DFT results

r2SCAN+rVV10 run on wurtzite GaN alloyed with Ca and Ge at 16.7% and 16.7% of the cation sites, respectively, zero external stress, random alloy modelled by one Ga₃₂Ca₈Ge₈N₄₈ SQS (remark: not checked against measurements) finished: electromechanical coupling kt² = 2.5 %
HSE06 run on wurtzite Al₀.₇₅Sc₀.₂₅N with zirconium substituted on 6.25% of cation sites and a compensating cation-vacancy concentration of 2.08% of cation sites, zero external stress, random alloy modelled by one Al₃₂Sc₁₂Zr₃N₄₈ SQS (remark: the same calculation in r2SCAN+rVV10 missed its lab check) finished: electromechanical coupling kt² = 21.0 %
r2SCAN+rVV10 run on wurtzite AlN with 50% Sc on the cation sublattice, (0001) film, -2% epitaxial strain, one Al₂₄Sc₂₄N₄₈ SQS supercell (remark: this method missed its lab check) finished: electromechanical coupling kt² = 27.9 %
LDA run on wurtzite AlN with Sc on 20.8% of the cation sites, stress-free, one quasi-random Al38Sc10N48 cell (remark: the same calculation in r2SCAN+rVV10 missed its lab check) finished: electromechanical coupling kt² = 16.0 %
PBEsol run on wurtzite AlN with 8.33% In on the cation sublattice, (0001) film, -1% epitaxial strain, one Al₄₄In₄N₄₈ SQS supercell (remark: the same calculation in r2SCAN+rVV10 missed its lab check) finished: electromechanical coupling kt² = 5.1 %
LDA run on wurtzite GaN with Ca on 16.7% of the cation sites and Hf on 16.7% of the cation sites, stress-free, one quasi-random Ga32Ca8Hf8N48 cell (remark: not checked against measurements) finished: electromechanical coupling kt² = 7.8 %
LDA run on wurtzite ZnO with 8.33% Be on the cation sublattice, zero external stress, random alloy modelled by one Zn₄₄Be₄O₄₈ SQS (remark: not checked against measurements) finished: electromechanical coupling kt² = 6.9 %
r2SCAN+rVV10 run on wurtzite AlN with 8.33% Gd on the cation sublattice, (0001) film, +3% epitaxial strain, one Al₄₄Gd₄N₄₈ SQS supercell (remark: this method missed its lab check) finished: electromechanical coupling kt² = 16.3 %
PBEsol run on wurtzite Al₀.₇₅Sc₀.₂₅N with 4.17% La on the cation sublattice, zero external stress, random alloy modelled by one Al₃₄Sc₁₂La₂N₄₈ SQS (remark: the same calculation in r2SCAN+rVV10 missed its lab check) finished: electromechanical coupling kt² = 14.7 %
r2SCAN+rVV10 run on wurtzite AlN with Zr on 6.25% of the cation sites and compensating vacancies on 2.08% of the cation sites, (0001) film at -1% biaxial strain, one quasi-random Al44Zr3N48 cell (remark: this method missed its lab check) finished: electromechanical coupling kt² = 10.3 %
LDA run on wurtzite AlN with Mg on 16.7% of the cation sites and Si on 16.7% of the cation sites, (0001) film at -2% biaxial strain, one quasi-random Al32Mg8Si8N48 cell (remark: the same calculation in r2SCAN+rVV10 missed its lab check) finished: electromechanical coupling kt² = 4.3 %
r2SCAN run on wurtzite AlN alloyed with Ca and Sn at 4.17% and 4.17% of the cation sites, respectively, zero external stress, random alloy modelled by one Al₄₄Ca₂Sn₂N₄₈ SQS (remark: the same calculation in r2SCAN+rVV10 missed its lab check) finished: electromechanical coupling kt² = 7.0 %
LDA run on wurtzite AlN with 16.7% La on the cation sublattice, (0001) film, 0% epitaxial strain, one Al₄₀La₈N₄₈ SQS supercell (remark: the same calculation in r2SCAN+rVV10 missed its lab check) finished: electromechanical coupling kt² = 5.0 %
LDA run on wurtzite GaN with Zn on 16.7% of the cation sites and Si on 16.7% of the cation sites, stress-free, one quasi-random Ga32Zn8Si8N48 cell (remark: not checked against measurements) finished: electromechanical coupling kt² = 1.6 %
PBEsol run on wurtzite AlN alloyed with Mg and Si at 8.33% and 8.33% of the cation sites, respectively, (0001) film, -3% epitaxial strain, one Al₄₀Mg₄Si₄N₄₈ SQS supercell (remark: the same calculation in r2SCAN+rVV10 missed its lab check) finished: electromechanical coupling kt² = 3.0 %
LDA run on wurtzite GaN with Sc on 25% of the cation sites, stress-free, one quasi-random Ga36Sc12N48 cell (remark: not checked against measurements) finished: electromechanical coupling kt² = 7.5 %
r2SCAN+rVV10 run on wurtzite AlN with Zn on 8.33% of the cation sites and Hf on 8.33% of the cation sites, (0001) film at +1% biaxial strain, one quasi-random Al40Zn4Hf4N48 cell (remark: this method missed its lab check) finished: electromechanical coupling kt² = 11.3 %
r2SCAN+rVV10 run on wurtzite Al₀.₇₅Sc₀.₂₅N with silicon substituted on 6.25% of cation sites and a compensating cation-vacancy concentration of 2.08% of cation sites, (0001) film, -2% epitaxial strain, one Al₃₂Sc₁₂Si₃N₄₈ SQS supercell (remark: this method missed its lab check) finished: electromechanical coupling kt² = 8.8 %
PBEsol run on wurtzite GaN with 16.7% Y on the cation sublattice, (0001) film, +2% epitaxial strain, one Ga₄₀Y₈N₄₈ SQS supercell (remark: not checked against measurements) finished: electromechanical coupling kt² = 9.4 %
r2SCAN+rVV10 run on wurtzite AlN alloyed with Zn and Ti at 8.33% and 8.33% of the cation sites, respectively, (0001) film, +3% epitaxial strain, one Al₄₀Zn₄Ti₄N₄₈ SQS supercell (remark: this method missed its lab check) finished: electromechanical coupling kt² = 18.9 %
r2SCAN run on wurtzite GaN alloyed with Ca and Zr at 8.33% and 8.33% of the cation sites, respectively, (0001) film, 0% epitaxial strain, one Ga₄₀Ca₄Zr₄N₄₈ SQS supercell (remark: not checked against measurements) finished: electromechanical coupling kt² = 3.3 %
PBEsol run on wurtzite AlN with Be on 12.5% of the cation sites and compensating vacancies on 4.17% of the N sites, zero external stress, random alloy modelled by one Al₄₂Be₆N₄₆ SQS (remark: the same calculation in r2SCAN+rVV10 missed its lab check) finished: electromechanical coupling kt² = 7.6 %
LDA run on wurtzite AlN alloyed with Li and Ta at 4.17% and 4.17% of the cation sites, respectively, zero external stress, random alloy modelled by one Al₄₄Li₂Ta₂N₄₈ SQS (remark: the same calculation in r2SCAN+rVV10 missed its lab check) finished: electromechanical coupling kt² = 11.2 %
HSE06 run on wurtzite AlN with silicon substituted on 12.5% of cation sites and a compensating cation-vacancy concentration of 4.17% of cation sites, zero external stress, random alloy modelled by one Al₄₀Si₆N₄₈ SQS (remark: the same calculation in r2SCAN+rVV10 missed its lab check) finished: electromechanical coupling kt² = 7.2 %